{"formula": "Mn2CoNiSi2", "sg": "P2_1/c", "case": "superlattice, 2/2 stacking", "xc": "GGA-PBEsol", "average distance d_avg from Co to the 4 nearest atoms [angstrom]": 2.237, "average distance d_avg from Ni to the 4 nearest atoms [angstrom]": 2.247}